First-principles data

Compound  Space group  Theory  Energy relative to the most stable decomposition products [meV atom⁻¹]
Mn6Ge11O28  P-1, No. 2  r2SCAN+U+rVV10  52